{"formula": "rhombohedral LaAu₄AgGa₂", "sg": "R3̄m", "case": "Pd(Ag), 1 in every 4 substituted", "xc": "r2SCAN+SOC", "density of states within about 0.4 eV of the Fermi level [states/eV per atom]": 0.365}
{"formula": "monoclinic ordered Mg₀.₃₇₅Cd₀.₆₂₅Se", "sg": "Pm", "xc": "DFT-r2SCAN", "lattice constant a [Å]": 6.986, "lattice constant b [Å]": 8.592, "lattice constant c [Å]": 7.427}
{"formula": "trigonal SnPt₄Se₁₀", "sg": "P3̄m1", "xc": "rVV10", "bulk modulus [GPa]": 49}
{"formula": "monoclinic CuCd₂InSe₄", "sg": "Cm", "case": "(010) surface, film thickness 4.2 Å", "xc": "DFT-PBEsol", "surface energy [J/m²]": 0.3}
{"formula": "monoclinic ScInGa₂O₆", "sg": "Cm", "case": "neutral V(Ga) (4-fold site), 30-atom cell, chemical potentials of the pure elements", "xc": "r2SCAN+rVV10", "formation energy [eV]": 9.5}
{"formula": "tetragonal TaW₂Mo₄", "sg": "I4mm", "case": "(110) surface, film thickness 4.5 Å", "xc": "EAM (force field)", "surface energy [J/m²]": 2.2}
{"formula": "WMoIr3Co3", "sg": "P-6m2", "case": "neutral Ir vacancy, 24-atom cell, from the pure elements", "xc": "DFT-r2SCAN", "remark": "doubtful", "formation energy [eV]": 3.3}
{"formula": "WAs2", "sg": "C2/m", "xc": "DFT-r2SCAN", "density of states within about 0.4 eV of the Fermi level [states/eV per atom]": 0.378}